Computed values

| crystal | system | method | remark | result |
|---|---|---|---|---|
| loss of one I atom from adsorbed Al(CH3)I2 to the surface, forming Al(CH3)I* and I*, on Al-terminated Al3Ti(110) | - | r2SCAN+rVV10//rev-vdW-DF2 | the same calculation in rev-vdW-DF2 missed its lab check | reaction barrier measured from the adsorbed reactant 0.03 eV; transition-state energy referenced to the vapor-phase reactant -2.06 eV |
| CH dissociation (CH* → C* + H*) on Mo(110) with atomic oxygen preadsorbed at 10.7 nm⁻² | A = 1.12 nm² | rev-vdW-DF2 | this method missed its lab check on clean surfaces' barriers; the layer has a lower arrangement that the search missed; the layer rearranges into a higher form than its reference, and a lower one may exist | reaction barrier measured from the adsorbed reactant 0.98 eV; ΔE_a,app (covered − clean), with gas-phase reference states 0.30 eV |
| reaction Ti(N(CH3)2)2(Cp)* → Ti(N(CH3)2)2* + (Cp)* on Si-terminated TiSi(210) (axes b < c < a) | - | rev-vdW-DF2 | this method missed its lab check; the saddle has no imaginary mode on a rigid slab; the surface itself rearranges; DFT didn't follow the whole path | reaction barrier measured from the adsorbed reactant 0.82 eV |
| fragmentation of the adsorbed Ru(TMM)(CO) complex into surface-bound Ru(CO) and TMM species on the ruthenium (0001) surface | tmm: trimethylenemethane | rev-vdW-DF2 | this method missed its lab check; close to its periodic image, so may depend on the cell's size | reaction barrier measured from the adsorbed reactant 0.73 eV |
| CH2NC(CH3)NC* → CHNC(CH3)NC* + H* on Rh(111) | - | RPBE//rev-vdW-DF2 | - | reaction barrier measured from the adsorbed reactant 0.47 eV |
| dissociation of Mo(N(CH3)2)(NH)* into Mo(NH)* and N(CH3)2* on Mo/N-terminated β-Mo2N(001) | - | rev-vdW-DF2 | this method missed its lab check | reaction barrier measured from the adsorbed reactant 1.67 eV |
| the reaction CCHO* → CCO* + H* on Ir(211) | - | RPBE//rev-vdW-DF2 | - | reaction barrier measured from the adsorbed reactant 0.59 eV |
| elementary step SiF3CH3* → SiF2CH3* + F* on the Si-terminated (011) surface of PtSi (axes b < a < c) | - | rev-vdW-DF2 | this method missed its lab check | reaction barrier measured from the adsorbed reactant 0.99 eV; transition-state energy referenced to the vapor-phase reactant 0.70 eV |